TiRu2RhAl2 in Cmmm, +2.4% uniaxial strain parallel to [010] | AM05 | calculated energy band gap 0.0 eV
MgY2ScN in P4/mmm | optB86b-vdW | volume 21 Å3/atom